Compound	Space group	Functional	Result
Li4O4Rh	#136	r2SCAN meta-GGA	theoretical band gap 1.33 eV
IrZr3	#223	r2SCAN meta-GGA	formation energy -0.47 eV/atom